DFT results

With r2SCAN, we obtain for CuGeP14 [P-1] a bulk modulus of 22 GPa.

Calculations on AgInZrF8 (130) [Cc, monoclinic] with r2SCAN (remark: perhaps lowered by a distortion) yield a surface energy σ of 0.5 J/m2.

With r2SCAN, we obtain for BaPbBiSbO6 [Pmn21] a crystallographic density Dx of 7.98 g/cc and a cohesion energy of 4.46 eV atom⁻¹.

Calculations on RuOs2Te6 [Pbca, orthorhombic] with r2SCAN+rVV10 yield a calculated E_gap of 0.0 eV.